DFT results

We ran PBEsol on MnCoNi2 [Pmmm] (-1.2% uniaxial strain along [100]) and found that its volume is 10.6 Å³/atom.

We ran PBE0 on ordered In0.75Al0.25Sb [Cm] (Cm-type order, 38% pairs of dissimilar atoms) (remark: doubtful: it includes the strain energy of another functional's geometry) and found that its energy relative to the Cm order with 42% unlike pairs is 0.088 meV/atom.